Crystal & Symmetry & System & Functional & Remark & Result \\
\hline
hydroxylated (101) face of α-cristobalite SiO2 with 4.9 OH nm⁻² present as single silanols & - & band of the symmetric N-H stretch of NH2 bonded to Hf and N (one mode per cell) at the reacting site after the step O-HfCl3* + N2H4 → O-HfCl2(NHNH2)* + HCl (earlier: HfCl4 binds at O-H and loses Cl as HCl), simulation cell of 1.6 nm² & r2SCAN+rVV10 & the product may have lower forms & average interatomic distance in the bonds that stretch 1.015 angstrom; Cartesian interatomic force constant along the bond 40.3 eV/Å² \\
dinickel silicide & Pnma & Si_Ni, 4c Ni position, closest atom Si at 2.29 Å & r2SCAN + dilute-defect thermodynamics & not checked against measurements & low-temperature effective formation energy at exact stoichiometry 2.68 eV \\
ZnMe2 adsorbed on hydroxylated α-Al2O3(0001), with 15.3 bridging OH per nm² & - & coverage 0.73 per nm², intact & RPBE-D3//r2SCAN+rVV10 & not checked against measurements & Ead (negative values indicate attraction to the surface) -0.75 eV \\
4-layer stack of H-MoTe2 in AbA BcB AbA BcB stacking & - & sites labeled bottom to top, uppercase for anions and lowercase for cations & r2SCAN+rVV10 & not checked against measurements & zone-center VBM energy with the top-side vacuum level set to zero -5.025 eV; wavefunction weight on layer 1 from the bottom at the valence band edge Ev 11 %; wavefunction weight on layer 2 from the bottom at the valence band edge Ev 45 %; wavefunction weight on layer 3 from the bottom at the valence band edge Ev 36 %; wavefunction weight on layer 4 from the bottom at the valence band edge Ev 8 %; CBM energy at 0.60 of the distance from Γ to K, referenced to the top-surface vacuum level -3.992 eV \\